First-principles data

Rb2NaCo(CN)6 in P21/c, No. 14
functional: DFT-HSE06
computed bandgap: 6.87 eV

Cs3LaBi2O6 in P-3m1
functional: r2SCAN+rVV10
ΔE_hull: 0.0 meV atom⁻¹
cohesive energy of the solid: 4.41 eV per atom
calculated density: 6.20 g/cm³
formation energy with SOC: -1.959 eV per atom

Ta2Ni3Ir3 in Pmmm
functional: DFT-r2SCAN
number of 5d electrons per tantalum atom in filled states: 3.9
occupied Ta 5d band center relative to the Fermi level: -3.96 eV
number of 3d electrons per nickel atom in filled states: 8.8
occupied Ni 3d band center relative to the Fermi level: -2.28 eV
number of 5d electrons per iridium atom in filled states: 8.0
occupied Ir 5d band center relative to the Fermi level: -3.71 eV

Au4Ga3Sn3 in P3m1, No. 156
functional: DFT-r2SCAN
hyperbolic spectral bandwidth Δ(ħω): 0.00 eV
absorptive part ε_2 of the interband dielectric function averaged from 800 to 2500 nm: 52

Ba2HfSnO6 in Fm-3m
functional: DFT-r2SCAN
bulk-to-shear modulus ratio: 1.61
longitudinal sound velocity v_L: 6.27 km s⁻¹
transverse sound velocity: 3.65 km s⁻¹
v_m: 4.05 km s⁻¹
θ_D: 497 K
glass limit of κ_lat: 1.3 W/m-K

CaLaRh4In2 in P-6m2
functional: DFT-r2SCAN
maximum ρλ over the transport axes: 25.0 ×10⁻¹⁶ Ω m²

Zn2AlAsO6 in C2/c
functional: DFT-HSE06
computed bandgap: 4.32 eV

C30H22F10N2O4 in P-1, No. 2
functional: r2SCAN+rVV10 shifted to the HSE06 gap
long-wavelength index of refraction: 1.74
high-frequency relative permittivity: 3.01
589 nm refractive index: 1.79
static electronic birefringence: 0.436
birefringence Δn at 589 nm: 0.524
V-number: 15

KBaAuS2 in P2/c, No. 13
functional: r2SCAN+rVV10 shifted to the HSE06 gap
long-wavelength index of refraction: 2.14
high-frequency relative permittivity: 4.59
589 nm refractive index: 2.24
static electronic birefringence: 0.231
birefringence Δn at 589 nm: 0.279
V-number: 15

AlSbO4 in I41md, No. 109
functional: DFT-HSE06
computed bandgap: 3.46 eV

BaLuGe4N7 in P63mc
functional: DFT-r2SCAN
number of 5p electrons per barium atom in filled states: 5.9
Ba 5p-band center vs. VBM (occupied states): -11.53 eV
number of 5d electrons per lutetium atom in filled states: 1.4
Lu 5d-band center vs. VBM (occupied states): -2.82 eV
number of 4f electrons per lutetium atom in filled states: 14
Lu 4f-band center vs. VBM (occupied states): -2.31 eV

GeI3Br in Pmn21
functional: r2SCAN+rVV10
mean Ge Bader volume: 15.9 Å3
mean I Bader volume: 49.6 Å3
mean Br Bader volume: 41.1 Å3